First-principles data

* Si-Cl cleavage in Si(SiH3)3-Cl by F⁻ (halogen-etched Si cluster model, aqueous), 3 further explicit waters, etchant at 1 mol/L, associative path: DLPNO-CCSD(T)/CBS//B3LYP-D4 plus ωB97M-V/SMD solvation (remark: this method missed its lab check; no saddle was found, so a constrained structure stands in for it) G(TS2) − G(separated reactants) for the Si–Cl bond-breaking step at 25 °C -15.5 kJ mol⁻¹
* the aqueous cleavage of the Si-O bond of Si(OH)3-OSn(OH)3 (a cluster model of a silicate of Sn) by H3PO4, 3 further explicit waters, etchant at 1 mol/L, associative path: LC-ωPBE-D3(BJ)/SMD//B3LYP-D4 (remark: this method missed its lab check; in ωB97M-V/SMD it lies below a neighboring minimum, so is no barrier from that side; includes the metal's uptake of water; the metal may hold too few waters; forms with a further bridge, which can be much lower, were left out) G_rel of the 2nd TS (H transfer, 25 °C, reference: reactants at infinite separation) -20.0 kJ mol⁻¹, free energy of the H-transfer transition state TS4 relative to the isolated reactants at 25 °C -7.2 kJ mol⁻¹